LaPdSi2 in Cmcm | r2SCAN | ΔE_f: -0.90 eV/atom
Hf2Ta2C3 in C2/m | r2SCAN | ΔE_f: -0.88 eV/atom
Ca4MnTiO8 in Cmmm | r2SCAN+U | ΔE_f: -3.08 eV/atom
rubidium pentasulfide (Rb2S5) in P212121 | r2SCAN+rVV10 | ΔE_f: -0.74 eV/atom